DFT results

| formula | case | method | remark | pair binding energy (energy cost of separating the pair) for (Ca_Hf–Cu_i)²⁺ from Ca_Hf⁰ + Cu_i²⁺ [eV] |
|---|---|---|---|---|
| monoclinic HfO2 | Ca-for-Hf substitution next to Cu in an interstitial position | HSE06 | the host may rearrange around Ca_Hf(0) | 0.35 |